With PBEsol on rescaled r²SCAN geometries, we obtain for a free-standing 0.21 nm thick (110) film of RuAl in Pm-3m (1 atomic layer, 300 K, current along [001]) (remark: not checked against measurements) a ballistic conductance per width (Fermi level shifted by -0.2 eV) of 5.03 G₀/nm, a ballistic conductance per width (Fermi level shifted by -0.1 eV) of 4.29 G₀/nm, a ballistic conductance per width (Fermi level shifted by +0.1 eV) of 3.73 G₀/nm and a ballistic conductance per width (Fermi level shifted by +0.2 eV) of 3.57 G₀/nm.
With hybrid DFT (HSE06), we obtain for scandium in an interstitial position (Sc_i) in silicon (most stable geometry for each charge state) a lowest principal value of the elastic dipole (positive if it expands the crystal) (charge +2, Fermi level at the valence band top) of 9.4 eV, a middle principal value of the elastic dipole (positive if it expands the crystal) (charge +2, Fermi level at the valence band top) of 10.0 eV and a highest principal value of the elastic dipole (positive if it expands the crystal) (charge +2, Fermi level at the valence band top) of 10.0 eV.
With RPBE//rev-vdW-DF2, we obtain for CH3NCH* + O* → CH3NC* + OH* on Mo(111) (remark: not checked against measurements) a reaction energy (each species adsorbed separately) of -0.02 eV.
With r²SCAN ΔSCF, we obtain for an In atom (neighbours O at 2.08, 2.11, 2.17, 2.21 and 2.25 Å; nearest metal Zn at 3.15 Å; 2.44 Å from the defect) at an O vacancy (charge +2; the missing O was bonded to 3 In and 1 Zn; nearest metals Zn at 2.1 Å, In at 2.4 Å, In at 2.7 Å, In at 2.8 Å and Ga at 3.2 Å) in a-InGaZnO (In:Ga:Zn = 4:1:1) (remark: not checked against measurements; a learned potential made the glass; includes a lasting rearrangement of the glass; without the cell's charged background, about 0.2 eV higher per unit of positive charge) a core-level In 3d binding-energy shift (relative to its element's mean in the defect-free film) of 0.59 eV.